W (110), bare, reaction HfCp(NMe2)3 → C11H22HfN3* + H* (by C-H scission; HfCp(NMe2)3 = (cyclopentadienyl)tris(dimethylamido)hafnium) at a full inhibitor layer of benzotriazole (bound by benzotriazole → C6H5N3*; 2.0 per nm²), less one molecule per cell,, 1.48 nm² cell, gas at 10 Pa | transition-state theory on optB88-vdW//r2SCAN+rVV10 (remark: not checked against measurements; assumes that the H is carried off; with estimated vibrations) | log10 of net reaction events per site per second at 150 °C, disregarding competing reactions 1.9 | log10 of net reaction events per site per second at 250 °C, disregarding competing reactions 3.6 | log10 of net reaction events per site per second at 350 °C, disregarding competing reactions 2.3
CCHCHCCHC adsorbate on Ru(0001) | r2SCAN+rVV10//rev-vdW-DF2 (remark: the same calculation in rev-vdW-DF2 missed its lab check) | formation energy w.r.t. CH4(g) + H2(g) 5.91 eV